the surface reaction CH3N(CH)CH2CH2N(CH3)CH3_ads → CH3N(CH3)CH2CH2NCH3_ads + CH_ads on Ni2Al3(10-11), Al termination was studied in rev-vdW-DF2, where its TS C···N distance (bond cleavage) equals 1.97 Å, its TS imaginary mode frequency with a frozen slab (absolute value) equals 473 cm^-1, its q_Bader(ads) at the TS equals -2.19 e and its E_ZPE(TS) − E_ZPE(IS) equals -0.09 eV.